DFT results

1. the gas-phase abstraction Ir(MeCp)(chd) + O → Ir(cyclo[C(CH2)CHCHCHCH])(chd) + OH, chd: 1,3-cyclohexadiene: r2SCAN-D4//ωB97X-D3(BJ) (remark: the same calculation in ωB97M-V missed its lab check on activation energies; a lower saddle may exist) activation enthalpy ΔH‡ at 298 K for the triplet pathway from isolated reactants -45.9 kJ mol⁻¹
2. vapor-phase oxidative addition reaction between Ir(acac)(CO)₂ and HCl yielding IrH(acac)Cl(CO)₂, acac: acetylacetonate: PW6B95-D3(BJ)//ωB97X-D3(BJ) (remark: the same calculation in ωB97M-V missed its lab check on activation energies) H(TS) − H(separated reactants) at 298 K on the singlet (S = 0) surface 80.9 kJ mol⁻¹
3. the gas-phase reaction Zr(OMe)4 + H2S → Zr(OMe)3(SH) + MeOH: r2SCAN-D4//PBE0-D3(BJ) (remark: not checked against measurements; the saddle lies below the separated products; the barrier from the reactants' complex may be much higher) single-step enthalpy barrier at 298 K from separated reactants -2.5 kJ mol⁻¹
4. gas-phase reaction La(iPrCp)3 + NH3 → La(iPrCp)2(NH2) + iPrCpH: ωB97M-V//PBE0-D3(BJ) (remark: not checked against measurements; the saddle lies below the separated products; the barrier from the reactants' complex may be much higher) single-step enthalpy barrier at 298 K from separated reactants 96.3 kJ mol⁻¹, one-step free-energy barrier at T = 298 K and p = 1 bar, measured from the isolated reactants 141 kJ mol⁻¹, one-step free-energy barrier at T = 500 K and p = 1 bar, measured from the isolated reactants 172 kJ mol⁻¹, one-step free-energy barrier at T = 700 K and p = 1 bar, measured from the isolated reactants 202 kJ mol⁻¹